First-principles data

r2SCAN predicts that Sr2Pt8Sb5P7 (P1, #1) (remark: doubtful: the gap is so narrow that the bands may be inverted) has an average electron effective mass of 0.30 m_e. HSE06 gives a 2D form of Ge2STe (Pmc21, #26) (N = 2 layers) (remark: doubtful: the result may have an error that comes from the set-up or the analysis) an average electron effective mass of 0.42 m_e. r2SCAN predicts that Cu2C2N2SeS (Pm, #6) has an average electron effective mass of 1.73 m_e. PBEsol gives Cu2CdSiS2Te2 (Fmm2, #42) an average electron effective mass of 0.14 m_e. r2SCAN gives K2PbGe2Se4 (C2/m, #12) an average electron effective mass of 0.30 m_e. LDA gives Co4Se4BrCl3 (P1) an average electron effective mass of 0.59 m_e. LDA+U gives Ca2TiPb3O10 (P-1, #2) an average electron effective mass of 0.29 m_e. r2SCAN gives SrMg3ZnO5 (Cm, #8) an average electron effective mass of 0.37 m_e. AM05 gives MgLaCuAsP (Cm, #8) (remark: doubtful) an average electron effective mass of 0.48 m_e. vdW-DF2 predicts that Ba2MgF6 (P-3m1, #164) (remark: doubtful) has an average electron effective mass of 0.89 m_e. r2SCAN gives Cu2Ga6As3PTe4 (Fmm2, #42) (remark: doubtful) an average electron effective mass of 0.06 m_e. HISS gives As2Se3 (arsenic triselenide) (P-3m1, #164) an average electron effective mass of 0.15 m_e. Experimentally, As2Se3 (phase not stated) has an electron mass of 0.36 m_e. r2SCAN predicts that HfTiS4 (P21, #4) has an average electron effective mass of 0.77 m_e. LDA predicts that Ag4Cd2SiGeS8 (Pm, #6) has an average electron effective mass of 0.16 m_e. rVV10 gives Ta2W2O11 (R-3m, #166) an average electron effective mass of 0.71 m_e. N12 gives RbBrF2 (R-3m, #166) an average electron effective mass of 1.23 m_e. TASK predicts that Ir2Sb2TeS (P21, #4) has an average electron effective mass of 0.46 m_e. HSE06 gives Al5P3As2 (C2) (remark: doubtful) an average electron effective mass of 0.31 m_e. PBEsol predicts that BaRa3Te4 (Pm-3m, #221) has an average electron effective mass of 0.37 m_e. r2SCAN gives CsYSnCl6 (P312, #149) (remark: doubtful) an average electron effective mass of 2.33 m_e. mBJ predicts that CaAu2SiS4 (I222, #23) has an average electron effective mass of 0.36 m_e. rev-vdW-DF2 gives PdGeSe3 (C2/m) (remark: doubtful) an average electron effective mass of 0.31 m_e. PBEsol gives ZnTa2O6 (zinc tantalate) (C2, #5) (remark: doubtful) an average electron effective mass of 1.02 m_e. HSE06 gives CaB2C2 (I4/mcm, #140) (remark: doubtful: two programs disagree under PBEsol) an average electron effective mass of 0.62 m_e. rMS-RPBEl predicts that MgZrTiO5 (C2/m, #12) (remark: doubtful) has an average electron effective mass of 3.48 m_e. HSE12s predicts that Sr2SbAsO6 (C2/m, #12) has an average electron effective mass of 0.31 m_e. PBEsol gives Sr4Si3GeF4 (Pm) an average electron effective mass of 0.28 m_e. r2SCAN predicts that Sr5CaO6 (C2/m, #12) (remark: doubtful) has an average electron effective mass of 0.52 m_e. LAK gives Al3In3P2As3Sb (Pmm2, #25) an average electron effective mass of 0.15 m_e. v2-sregTM gives CaOCl (C2/m, #12) (remark: doubtful) an average electron effective mass of 1.28 m_e. r2SCAN predicts that LuBiO4 (I41/a, #88) has an average electron effective mass of 0.30 m_e. rMS-RPBEl gives Ag2Al2STe3 (C2, #5) an average electron effective mass of 0.16 m_e.